First-principles data

At the HSE06 level, Cl replacing O (site 2 of 2) in Sn2TiO6 [P4_2/mnm, No. 136] (1 in 24) shows a substitution energy E_sub of 3.8 eV.

At the r2SCAN level, the (11-20) facet of AgAuPdLa [R3m, No. 160] (6.9 Å film) shows a work function of 3.8 eV.

At the r2SCAN+D3(BJ)+SOC level, a neutral Cu vacancy in MgCu2SbS4 [I-42m] (32-atom cell) shows a near-Fermi-level density of states (DOS, window half-width ≈ 0.4 eV) of 0.303 states/eV per atom.

According to vdW-DF2, Au replacing Pd (site 3 of 5) in InPd12Zr3 [P4/mmm, No. 123] (1 in 24) has a near-Fermi-level density of states (DOS, window half-width ≈ 0.4 eV) of 0.137 states/eV per atom.